DFT results

[r²SCAN (on a learned potential's structures, which DFT didn't relax again where its forces were small, with any size correction from that potential's own relaxations)] TbTaO4 [C2/c]: lowest energy barrier for long-range migration of interstitial Cu = 0.78 eV
[r²SCAN (on a learned potential's structures, which DFT didn't relax again where its forces were small, with any size correction from that potential's own relaxations)] ScCrO3 [R-3], ion: Cu, by: interstitial, directions: 1: lowest energy barrier for long-range migration of interstitial Cu = 1.452 eV
[r²SCAN+U (on a learned potential's structures, which DFT didn't relax again where its forces were small, with any size correction from that potential's own relaxations)] Ca2AgMn2V3O12 [I41/acd, No. 142]: lowest energy barrier for long-range migration of interstitial Cu = 1.033 eV
[r²SCAN (on a learned potential's structures, which DFT didn't relax again where its forces were small, with any size correction from that potential's own relaxations)] Mg2AsN3 [Cmc21, No. 36]: lowest energy barrier for long-range migration of interstitial Cu = 0.282 eV
[r²SCAN+U (on a learned potential's structures, which DFT didn't relax again where its forces were small, with any size correction from that potential's own relaxations)] rock-salt MnO [Fm-3m] (remark: here with no correction for the supercell's size): lowest energy barrier for long-range migration of interstitial Cu = 0.21 eV
[r²SCAN (on a learned potential's structures, which DFT didn't relax again where its forces were small, with any size correction from that potential's own relaxations)] AlSiO3 [P-31m, No. 162]: lowest energy barrier for long-range migration of interstitial Cu = 0.126 eV
[r²SCAN (on a learned potential's structures, which DFT didn't relax again where its forces were small, with any size correction from that potential's own relaxations)] HfSnO4 [P2/c, No. 13], ion: Cu, by: interstitial, directions: 1: lowest energy barrier for long-range migration of interstitial Cu = 0.299 eV
[r²SCAN (on a learned potential's structures, which DFT didn't relax again where its forces were small, with any size correction from that potential's own relaxations)] Tm2MoO6 [C2/c, No. 15] (remark: here with no correction for the supercell's size): lowest energy barrier for long-range migration of interstitial Cu = 1.255 eV
[r²SCAN (on a learned potential's structures, which DFT didn't relax again where its forces were small, with any size correction from that potential's own relaxations)] Te2SeO7 [Pmn21, No. 31]: lowest energy barrier for long-range migration of interstitial Cu = 0.556 eV
[r²SCAN (on a learned potential's structures, which DFT didn't relax again where its forces were small, with any size correction from that potential's own relaxations)] CaSnO3 [R-3, No. 148]: lowest energy barrier for long-range migration of interstitial Cu = 1.736 eV
[r²SCAN (on a learned potential's structures, which DFT didn't relax again where its forces were small, with any size correction from that potential's own relaxations)] Hf3TiO8 [P-1, No. 2]: lowest energy barrier for long-range migration of interstitial Cu = 1.693 eV
[r²SCAN (on a learned potential's structures, which DFT didn't relax again where its forces were small, with any size correction from that potential's own relaxations)] HgCd2O3 [C2/m], ion: Cu, by: interstitial, directions: 1: lowest energy barrier for long-range migration of interstitial Cu = 0.756 eV
[r²SCAN+U (on a learned potential's structures, which DFT didn't relax again where its forces were small, with any size correction from that potential's own relaxations)] LiCdVO4 [Cmcm, No. 63]: lowest energy barrier for long-range migration of interstitial Cu = 0.23 eV
[r²SCAN (on a learned potential's structures, which DFT didn't relax again where its forces were small, with any size correction from that potential's own relaxations)] Ga2GeO5 [Pnnm, No. 58]: lowest energy barrier for long-range migration of interstitial Cu = 2.168 eV
[r²SCAN (on a learned potential's structures, which DFT didn't relax again where its forces were small, with any size correction from that potential's own relaxations)] Mn2SiO4 [Pnma, No. 62], ion: Cu, by: interstitial, directions: 1: lowest energy barrier for long-range migration of interstitial Cu = 1.096 eV
[r²SCAN (on a learned potential's structures, which DFT didn't relax again where its forces were small, with any size correction from that potential's own relaxations)] Ca2MnTaO6 [P21/m, No. 11]: lowest energy barrier for long-range migration of interstitial Cu = 1.255 eV
[r²SCAN (on a learned potential's structures, which DFT didn't relax again where its forces were small, with any size correction from that potential's own relaxations)] γ-TeO2 [P212121, No. 19]: lowest energy barrier for long-range migration of interstitial Cu = 0.642 eV
[r²SCAN+U (on a learned potential's structures, which DFT didn't relax again where its forces were small, with any size correction from that potential's own relaxations)] NiSO4 [Cmcm, No. 63]: lowest energy barrier for long-range migration of interstitial Cu = 1.488 eV
[r²SCAN (on a learned potential's structures, which DFT didn't relax again where its forces were small, with any size correction from that potential's own relaxations)] PbTi2O5 [Pmmn, No. 59]: lowest energy barrier for long-range migration of interstitial Cu = 0.143 eV
[r²SCAN+U (on a learned potential's structures, which DFT didn't relax again where its forces were small, with any size correction from that potential's own relaxations)] double perovskite Ba2NiWO6, ion: Cu, by: interstitial, directions: 1 (remark: here with no correction for the supercell's size): lowest energy barrier for long-range migration of interstitial Cu = 0.176 eV
[r²SCAN+U (on a learned potential's structures, which DFT didn't relax again where its forces were small, with any size correction from that potential's own relaxations)] Sr2CoMoO6 [C2/m, No. 12]: lowest energy barrier for long-range migration of interstitial Cu = 0.412 eV
[r²SCAN (on a learned potential's structures, which DFT didn't relax again where its forces were small, with any size correction from that potential's own relaxations)] Ca2BiScO6 [P21/c, No. 14]: lowest energy barrier for long-range migration of interstitial Cu = 0.554 eV
[r²SCAN (on a learned potential's structures, which DFT didn't relax again where its forces were small, with any size correction from that potential's own relaxations)] Hf(CN2)2 [Pbcn]: lowest energy barrier for long-range migration of interstitial Cu = 0.577 eV
[r²SCAN+U (on a learned potential's structures, which DFT didn't relax again where its forces were small, with any size correction from that potential's own relaxations)] TiV2O4 [C2/m, No. 12], ion: Cu, by: interstitial, directions: 1: lowest energy barrier for long-range migration of interstitial Cu = 0.114 eV
[r²SCAN+U (on a learned potential's structures, which DFT didn't relax again where its forces were small, with any size correction from that potential's own relaxations)] Zr9VO20 [P1, No. 1]: lowest energy barrier for long-range migration of interstitial Cu = 1.271 eV
[r²SCAN (on a learned potential's structures, which DFT didn't relax again where its forces were small, with any size correction from that potential's own relaxations)] CaFeO2 [P-421m]: lowest energy barrier for long-range migration of interstitial Cu = 0.579 eV
[r²SCAN (on a learned potential's structures, which DFT didn't relax again where its forces were small, with any size correction from that potential's own relaxations)] ZnCN2 [R-3m, No. 166], ion: Cu, by: interstitial, directions: 1 (remark: here with no correction for the supercell's size): lowest energy barrier for long-range migration of interstitial Cu = 0.615 eV
[r²SCAN+U (on a learned potential's structures, which DFT didn't relax again where its forces were small, with any size correction from that potential's own relaxations)] Mn2Ge3O8 [C2/m, No. 12]: lowest energy barrier for long-range migration of interstitial Cu = 0.389 eV
[r²SCAN (on a learned potential's structures, which DFT didn't relax again where its forces were small, with any size correction from that potential's own relaxations)] TaMo2O6 [P42/mnm, No. 136]: lowest energy barrier for long-range migration of interstitial Cu = 0.726 eV
[r²SCAN+U (on a learned potential's structures, which DFT didn't relax again where its forces were small, with any size correction from that potential's own relaxations)] Mg5VO6 [C2/m, No. 12]: lowest energy barrier for long-range migration of interstitial Cu = 0.152 eV
[r²SCAN+U (on a learned potential's structures, which DFT didn't relax again where its forces were small, with any size correction from that potential's own relaxations)] Ca3FeAlZr2SiO12 [I-42d] (remark: here with no correction for the supercell's size): lowest energy barrier for long-range migration of interstitial Cu = 0.727 eV
[r²SCAN (on a learned potential's structures, which DFT didn't relax again where its forces were small, with any size correction from that potential's own relaxations)] CsB3O5 [P212121], ion: Cu, by: interstitial, directions: 1: lowest energy barrier for long-range migration of interstitial Cu = 1.042 eV